Computed values

crystal  space group  system  theory  remark  result
NbSr2O4  I4/mmm  at 5 GPa  DFT-r2SCAN  -  lattice parameter a 3.968 Å; cell length c 12.55 Å; density ρ 5.584 g/cm³; average nearest-neighbor distance 2.118 Å; minimum first-shell coordination distance d_min of Sr 2.378 Å; distance from strontium to the furthest atom in its first coordination sphere 2.378 Å
SnMg4GeO8  P3m1  -  DFT-PBEsol  without LO-TO splitting  highest-frequency Γ mode without LO–TO splitting 755 cm^-1
In3BN4  P-43m  -  DFT-r2SCAN  -  alloy formation enthalpy from the F-43m parent compounds BN and InN 327.6 meV per atom
ZrNbAlC  P63mc  -  DFT-r2SCAN  -  ab-plane electron-phonon resistivity at 300 K 20.87 micro-ohm cm; phonon contribution to the c-axis resistivity at 300 K 23.97 micro-ohm cm; electron-phonon coupling strength λ 0.274; electronic mean free path at T = 300 K 9.847 nm